ordered HfSe₁.₂₅Te₀.₇₅ (space group Cm, No. 8), Cm order with 33% unlike pairs / RPBE / density of states within about 0.4 eV of the Fermi level: 0.189 states/eV per atom